Computed values

- zirconium phosphide (ZrP) (R3m, #160), As_{P} center (site 2 of 2), 1/14 substitution: r2SCAN+SOC near-Fermi-level density of states (DOS, window half-width ≈ 0.4 eV) 0.278 states/eV per atom